Crystal, Space group, Case, Functional, Remark, Result
bare β-Si3N4(0001), -, "N atom (bonded to 2 C and Ta; one of 3 alike) of intact adsorbed Ta(NMe2)5, coverage 0.67 per nm²", HSE06 ΔSCF on r²SCAN+rVV10 geometries, "not checked against measurements; the surface is metastable, as it has a lower form; at best metastable, as a reacted form is lower", "shift of the N 1s binding energy relative to N bonded to 2 C and Ta in gaseous Ta(NMe2)5, mean over 5 alike atoms 1.21 eV"
AlN, -, "complex formed by a substitutional Si impurity at the Al site and a substitutional Hf impurity at the Al site, charge 0, atom: N with 1 Si at 1.83 Å, 2 Al at 1.85 to 1.87 Å and 1 Hf at 2.10 Å, 1.8 Å from the defect", HSE06 ΔSCF on r²SCAN geometries, such values missed their lab check, N 1s core-level shift (CLS) referenced to the ideal bulk crystal -0.23 eV
bare monoclinic HfO2(-111), -, "N atom (in C4H12NSi; bonded to 2 C and Si, and to Hf of the surface) of the adsorbed product of the step SiH2(NEt2)2 → SiH2(NEt2)* + NEt2*, coverage 0.76 per nm²", PBEsol ΔSCF on r²SCAN+rVV10 geometries, not checked against measurements; the product may have lower forms, N 1s core-level BE shift referenced to N bonded to 2 C and Si in the isolated BDEAS precursor 0.77 eV
TiN(001)/m-HfO2(010)/TiN(001) stack with 7.5 extra O atoms per nm², -, N atom (bonded to 1 C at 1.42 Å and 4 Ti at 2.16 to 2.22 Å; bonded to the added C; in the electrode's outer plane) at C on O's site (1.0 Å outside the electrode's outer plane) in a stack, r²SCAN ΔSCF, atoms' shifts narrowly missed their lab check; one small model of the interface; includes a wider rearrangement of the stack; atoms move off their sites, N 1s chemical shift relative to the same atom in the absence of the defect 1.55 eV
Si(001) with an overlayer of Si2N2O, -, N atom (bonded to 3 Si at 1.69 to 1.75 Å; 2.9 Å from the defect's centre; 3.6 Å into the amorphous Si2N2O from the interface) at an N vacancy (charge +1; 4.6 Å into the amorphous Si2N2O from the interface) in a stack, HSE06 ΔSCF, atoms' shifts narrowly missed their lab check; one small model of the interface, N 1s chemical shift from the average binding energy in the bulk-like region of the amorphous Si2N2O in the absence of the defect 0.69 eV
"Si(111), with one CH3 on each top Si atom", -, "N atom (in N2O; bonded to N and O) of reacted N2O (turned into CH3N2O (with CH3 from the slab, on Si)), coverage 0.87 per nm²", HSE06 ΔSCF on r²SCAN+rVV10 geometries, "not checked against measurements; other products may be lower; less sure, as electrons probably drifted into a level that the hole pulls down", core-level N 1s binding-energy shift (relative to N bonded to N and O in gaseous N2O) -7.78 eV
Si3N4 on polar-face GaN, -, N atom (bonded to 4 Ga at 1.87 to 2.02 Å; 3.2 Å from the defect's centre; 5.9 Å into the GaN from the interface at the N face (000-1) of GaN) at an N vacancy (charge +3; 6.0 Å into the GaN from the interface at the N face (000-1) of GaN) in a stack, r²SCAN ΔSCF on HSE06 geometries, atoms' shifts narrowly missed their lab check; one small model of the interface; a final state kept from drawing electrons into an empty level, N 1s core-level shift relative to the mean binding energy inside defect-free GaN 1.33 eV
clean c-TaN(100) with a distorted structure, -, "N atom (bonded to 2 C and Sn; N-C 1.45 Å, N-Sn 2.07 Å) of intact adsorbed Sn(NMe2)4, θ = 0.65 nm⁻²", RPBE ΔSCF on r²SCAN+rVV10 geometries, "not checked against measurements; the thin slab distorts; the surface is metastable, as it has a lower form; the slab is probably too thin, so it may be 0.4 eV off; at best metastable, as a reacted form is lower; the hole is probably overscreened in this small cell; a charge-transfer final state, so the main line may lie higher", vacuum-referenced N 1s binding-energy shift (using the adsorbate-free surface work function) relative to N bonded to 2 C and Sn in gaseous Sn(NMe2)4 -1.36 eV
surface-hydroxylated m-ZrO2(-111) (4.5 OH_br/nm²), -, "N atom (in C6H18N3Ti; bonded to 2 C and Ti) of the adsorbed product of the step O-H* + Ti(NMe2)4 → O-Ti(NMe2)3* + HNMe2, θ = 0.75 nm⁻²", HSE06 ΔSCF on r²SCAN+rVV10 geometries, not checked against measurements; the product may have lower forms, N 1s binding energy minus that of N bonded to 2 C and Ti in gas-phase Ti(NMe2)4 -0.64 eV
clean (101)-oriented anatase-type TiO2 surface, -, "N atom (bonded to H and 2 C, and to Ti of the surface) of intact adsorbed HNMe2, θ = 0.86 nm⁻²", r²SCAN ΔSCF on r²SCAN+rVV10 geometries, not checked against measurements, N 1s binding energy shift referenced to N bonded to H and 2 C in gaseous HNMe2 0.55 eV; initial-state part of the N 1s shift (relative to N bonded to H and 2 C in gaseous HNMe2) 2.36 eV; final-state (screening) part of the N 1s shift (relative to N bonded to H and 2 C in gaseous HNMe2) -1.81 eV
α-cristobalite SiO2(101) with 4.9 single silanols per nm², -, "N atom (in C8H17N2Ni; bonded to 2 C and Ni; accepting an H bond from O; one of 2 alike) of the adsorbed product of the step O-H* + Ni(iPr-amd)2 → O-Ni(iPr-amd)* + HiPr-amd (iPr-amd = N,N'-diisopropylacetamidinato), coverage 0.61 per nm²", r²SCAN ΔSCF on r²SCAN+rVV10 geometries, not checked against measurements; the product may have lower forms, "ΔEB(N 1s) relative to N bound to 3 H in NH3(g) -1.88 eV; N 1s BE shift, initial-state part (reference: N bonded to 3 H in gas-phase NH3) 1.10 eV; final-state component ΔE_final of the N 1s shift from N bonded to 3 H in NH3 gas -2.98 eV"
Al2O3-covered Al0.25Ga0.75N(0001), -, N atom (bonded to 2 Al at 1.93 to 2.10 Å and 2 Ga at 1.93 to 1.96 Å; 3.2 Å from the defect's centre; 0.8 Å into the Al0.25Ga0.75N from the interface at the N face (000-1) of Al0.25Ga0.75N) at an N dangling bond (backed by three Al) (charge -1; 1.3 Å into the Al0.25Ga0.75N from the interface at the N face (000-1) of Al0.25Ga0.75N) in a stack, HSE06 ΔSCF, atoms' shifts narrowly missed their lab check; one small model of the interface; the glass has partly ordered, N 1s core-level shift relative to the mean binding energy inside defect-free Al0.25Ga0.75N -0.73 eV
SiO2-covered Si3N4 (model 2), -, N atom (bonded to 3 Si at 1.73 to 1.77 Å; 3.2 Å from the defect's centre; 5.2 Å into the amorphous Si3N4 from the other interface) at a Si dangling bond (backed by three N) (charge -1; 5.4 Å into the amorphous Si3N4 from the interface) in a stack, PBEsol ΔSCF on HSE06 geometries, atoms' shifts narrowly missed their lab check; one small model of the interface; the defect has rebonded away from its first site, "N 1s chemical shift relative to the same atom in the absence of the defect -0.21 eV; N 1s chemical shift due to initial-state effects, relative to the same atom in the defect-free system -0.21 eV; N 1s ΔBE, final-state part (with defect minus without, same atom) 0.00 eV"
Si3N4 on the polar faces of Al0.25Ga0.75N, -, N atom (bonded to 2 Al at 1.84 to 1.96 Å and 2 Ga at 1.90 to 1.91 Å; 4.6 Å from the defect's centre; 1.3 Å into the Al0.25Ga0.75N from the interface at the N face (000-1) of Al0.25Ga0.75N) at an N vacancy (charge +2; spin moment 1 μB; 5.8 Å into the Al0.25Ga0.75N from the interface at the N face (000-1) of Al0.25Ga0.75N) in a stack, HSE06 ΔSCF, atoms' shifts narrowly missed their lab check; one small model of the interface; the mean of any spin-split line, N 1s core-level shift relative to the mean binding energy inside defect-free Al0.25Ga0.75N 0.38 eV
bare GaAs(110), -, "N atom (in H3N2; bonded to H and N, and to Ga of the surface) of the adsorbed product of the step N2H4 → NHNH2* + H* (N2H4 dissociates at a bond to H), coverage 0.74 per nm²", HSE06 ΔSCF on r²SCAN+rVV10 geometries, not checked against measurements; the product may have lower forms, N 1s core-level shift (CLS) from the line of N with bonds to 2 H and to N in gas-phase N2H4 -2.69 eV
Al2O3-covered GaN(0001), -, N atom (bonded to 3 Ga at 1.84 Å; 2.3 Å from the defect's centre; 6.4 Å into the GaN from the interface at the N face (000-1) of GaN) at a Ga vacancy (charge -3; 4.2 Å into the GaN from the interface at the N face (000-1) of GaN) in a stack, HSE06 ΔSCF, atoms' shifts narrowly missed their lab check; one small model of the interface; the glass has partly ordered, N 1s core-level shift relative to the mean binding energy inside defect-free GaN -2.49 eV
4H-SiC, -, "complex formed by a substitutional Sc impurity at the Si site and a substitutional N impurity at the C site, 4H polytype, charge 0, on the C site with 4 Si at 1.88 to 1.90 Å and the Si site with 4 C at 1.88 to 1.89 Å, atom: N with 3 Si at 1.83 Å and 1 Sc at 2.11 Å, part of the defect", PBEsol ΔSCF on r²SCAN geometries, such values missed their lab check, ΔEB(N 1s) relative to N_C (q = +1) -1.13 eV
Ru(0001) surface with a monolayer of hydrogen adsorbed at fcc hollow sites, -, "N atom (in a molecule with no bond to the surface; bonded to 2 C and Si) of intact adsorbed trimethyl(pyrrolidino)silane, θ = 0.99 nm⁻²", PBEsol ΔSCF on r²SCAN+rVV10 geometries, not checked against measurements; the hole is probably overscreened in this small cell, "core-level N 1s binding-energy shift (relative to N bonded to 2 C and Si in gaseous SiMe3(NC4H8), after adding the adsorbate-free surface's work function) -0.78 eV"
"TiSi2(001) (Strukturbericht C54, clean surface)", -, "N atom (bonded to 2 C and W) of intact adsorbed W(NtBu)2(NMe2)2, θ = 0.64 nm⁻²", r²SCAN ΔSCF on r²SCAN+rVV10 geometries, "not checked against measurements; the thin slab distorts; the surface is metastable, as it has a lower form; partly dissociated, with a bond stretched by over 18%; a bond of the surface opens", "core-level N 1s binding-energy shift (relative to N bonded to 2 C and W in gaseous W(NtBu)2(NMe2)2, after adding the adsorbate-free surface's work function) -1.92 eV; initial-state part of the N 1s shift (relative to N bonded to 2 C and W in gaseous W(NtBu)2(NMe2)2, after adding the adsorbate-free surface's work function) 0.03 eV; final-state (screening) part of the N 1s shift (relative to N bonded to 2 C and W in gaseous W(NtBu)2(NMe2)2, after adding the adsorbate-free surface's work function) -1.95 eV"
bare Ir(111), -, "N atom (in C8H24N4Ta; bonded to 2 C and Ta; one of 2 alike) of the adsorbed product of the step Ta(NMe2)5 → Ta(NMe2)4* + NMe2*, coverage 0.98 per nm²", PBEsol ΔSCF on r²SCAN+rVV10 geometries, "not checked against measurements; the product may have lower forms; a charge-transfer final state, so the main line may lie higher", "core-level N 1s binding-energy shift (relative to N bonded to 2 C and Ta in gaseous Ta(NMe2)5, a mean over 5 such atoms, after adding the adsorbate-free surface's work function) 0.69 eV"
SiO2 on polar-face GaN, -, N atom (bonded to 1 Si at 1.68 Å and 3 Ga at 1.98 to 2.04 Å; bonded to the added Si; 1.5 Å into the GaN from the interface at the Ga face (0001) of GaN) at a Ga dangling bond (backed by three N) with Si in place of the Ga (charge +2; 1.3 Å into the GaN from the interface at the Ga face (0001) of GaN) in a stack, HSE06 ΔSCF, atoms' shifts narrowly missed their lab check; one small model of the interface, N 1s core-level shift relative to the mean binding energy inside defect-free GaN 1.54 eV
"bare, unpassivated (100) MgO", -, "N atom (bonded to 2 C and Si, and to Mg of the surface; one of 2 alike) of intact adsorbed SiH2(NEt2)2, θ = 0.57 nm⁻²", HSE06 ΔSCF on r²SCAN+rVV10 geometries, not checked against measurements, N 1s core-level BE shift referenced to N bonded to 2 C and Si in the isolated BDEAS precursor -0.88 eV
Si(001) with an overlayer of Si4O5N2, -, N atom (bonded to 1 B at 1.51 Å and 2 Si at 1.74 to 1.77 Å; bonded to the added B; 2.8 Å into the amorphous Si4O5N2 from the interface) at a Si dangling bond (backed by two N and one O) with B in place of the Si (charge 0; 4.0 Å into the amorphous Si4O5N2 from the interface) in a stack, PBEsol ΔSCF on HSE06 geometries, atoms' shifts narrowly missed their lab check; one small model of the interface, "N 1s chemical shift relative to the same atom in the absence of the defect 0.23 eV; N 1s chemical shift due to initial-state effects, relative to the same atom in the defect-free system 0.14 eV; N 1s ΔBE, final-state part (with defect minus without, same atom) 0.09 eV"
"bare Ge(100), with buckled dimers (p(2×2))", -, "N atom (in C2H6N; bonded to 2 C, and to Ge of the surface) of the adsorbed product of the step Zr(NMe2)4 → Zr(NMe2)3* + NMe2*, coverage 0.78 per nm²", PBEsol ΔSCF on r²SCAN+rVV10 geometries, not checked against measurements; the product may have lower forms, N 1s BE shift vs. N bonded to 2 C and Zr in TDMAZ vapor -0.30 eV
bare β-Ga2O3(010), -, "N atom (bonded to 2 C, and to Ga of the surface) of intact adsorbed pyridine, coverage 0.73 per nm²", r²SCAN ΔSCF on r²SCAN+rVV10 geometries, "not checked against measurements; the surface is metastable, as it has a lower form; less sure, as electrons probably drifted into a level that the hole pulls down", N 1s CLS relative to N bonded to 2 C in gas-phase pyridine 1.66 eV; final-state (screening) part of the N 1s shift (relative to N bonded to 2 C in gaseous pyridine) -1.58 eV
Si(111) with an overlayer of Si3N4, -, N atom (bonded to 1 H at 1.02 Å and 2 Si at 1.67 to 1.83 Å; 2.8 Å from the defect's centre; 1.1 Å into the amorphous Si3N4 from the interface) at an N vacancy (charge +1; 2.2 Å into the amorphous Si3N4 from the interface) in a stack, r²SCAN ΔSCF on HSE06 geometries, atoms' shifts narrowly missed their lab check; one small model of the interface, N 1s chemical shift from the average binding energy in the bulk-like region of the amorphous Si3N4 in the absence of the defect 1.57 eV
BN, F-43m, "Mg on B's site next to interstitial H, charge 0, atom: N with 3 B at 1.50 to 1.51 Å and 1 Mg at 1.82 Å, 1.8 Å from the defect", HSE06 ΔSCF on r²SCAN geometries, such values missed their lab check, N 1s core-level shift (CLS) referenced to the ideal bulk crystal -1.44 eV
TiN(111)/o-Hf0.5Zr0.5O2/TiN(111) heterostructure with extra O at an areal density of 5.6 nm⁻², -, N atom (bonded to 5 Ti at 2.05 to 2.16 Å and 1 La at 2.42 Å; bonded to the added La; 1.1 Å into the electrode from the electrode's outer plane that the polarization points towards) at La on Ti's site (0.3 Å outside the electrode's outer plane that the polarization points towards) in a stack, PBEsol ΔSCF on r²SCAN geometries, atoms' shifts narrowly missed their lab check; one small model of the interface; the oxide has a head-to-head domain wall, "N 1s chemical shift relative to the same atom in the absence of the defect -0.51 eV; N 1s chemical shift due to initial-state effects, relative to the same atom in the defect-free system -0.42 eV; N 1s ΔBE, final-state part (with defect minus without, same atom) -0.09 eV"
"fully NH-covered TiN(111), with NH on the N sites that continue the bulk lattice", -, "N atom (in C6H18N3Zr; bonded to 2 C and Zr; accepting an H bond from N; one of 3 alike) of the adsorbed product of the step N-H* + Zr(NMe2)4 → N-Zr(NMe2)3* + HNMe2, θ = 1.08 nm⁻²", PBEsol ΔSCF on r²SCAN+rVV10 geometries, not checked against measurements; an idealized termination; the product may have lower forms; the hole is probably overscreened in this small cell, "N 1s binding energy plus the adsorbate-free surface's work function, minus the 1s binding energy of N bonded to 2 C and Zr in gas-phase Zr(NMe2)4 -2.34 eV"
wurtzite GaN, P63mc, "In on Ga's site next to Sc on Ga's site, charge 0, atom: N with 2 Ga at 1.92 Å, 1 Sc at 2.05 Å and 1 In at 2.10 Å, 2.1 Å from the defect", r²SCAN ΔSCF, such values missed their lab check, N 1s core-level shift (CLS) referenced to the ideal bulk crystal -0.48 eV; initial-state contribution to the N 1s core-level shift relative to the perfect crystal -0.46 eV; screening contribution to the N 1s binding-energy shift with respect to the pristine crystal -0.02 eV
"bare, unpassivated (110) InAs", -, "N atom (in NH2; bonded to 2 H, and to In of the surface) of the adsorbed product of the step NH3 → NH2* + H* (NH3 dissociates at a bond to H), θ = 0.64 nm⁻²", r²SCAN ΔSCF on r²SCAN+rVV10 geometries, not checked against measurements; the product may have lower forms, "ΔEB(N 1s) relative to N bound to 3 H in NH3(g) -4.09 eV; N 1s BE shift, initial-state part (reference: N bonded to 3 H in gas-phase NH3) -0.45 eV; final-state component ΔE_final of the N 1s shift from N bonded to 3 H in NH3 gas -3.64 eV"
"OH/H-terminated Si0.5Ge0.5(100) (OH on Si and H on Ge of each dimer, alternating sides along the row)", -, "N atom (in C8H25HfN4; bonded to H, 2 C and Hf) of reacted Hf(NMe2)4 (turned into C8H25HfN4 (with H from the slab, on O)), θ = 0.82 nm⁻²", r²SCAN ΔSCF on r²SCAN+rVV10 geometries, not checked against measurements; one random arrangement of the alloy; other products may be lower, N 1s binding energy shift relative to N bonded to 2 C and one Hf in gas-phase TDMAH 1.24 eV; initial-state (IS) shift of the N 1s core-electron binding energy from that of N attached to 2 C and Hf in gaseous Hf[N(CH₃)₂]₄ 1.79 eV; ΔBE_final-state(N 1s) vs. N bonded to 2 C and Hf in Hf(NMe2)4(g) -0.55 eV